Simulation summary

compound; symmetry; case; functional; remark; γ_surf [J/m2]
Au4Ba3Sn4; Immm; (1 0 7) surface plane; DFT-r2SCAN; -; 0.6
NiO6TeTi; P4_2nm; (2 1 0) surface plane; r²SCAN+U; may be polar; 1.4
CdDy2Te4; Fd-3m; (3 1 1) surface plane; r²SCAN+rVV10; -; 0.6
GeNb4Ni; P4/mcc; (1 0 2) surface plane, NSP calculation; DFT-r2SCAN; -; 2.5
AsKZn; P6_3/mmc; (0001) surface plane; r²SCAN+rVV10; -; 0.6
GaInSe4Zn; I-4; (1 0 0) surface plane; DFT-r2SCAN; -; 0.5
C2Ga2TiV3; P3m1; (10-11) surface plane; DFT-r2SCAN; -; 2.3
Cu4LaY5; P4/m; (2 1 1) surface plane; DFT-r2SCAN; -; 1.1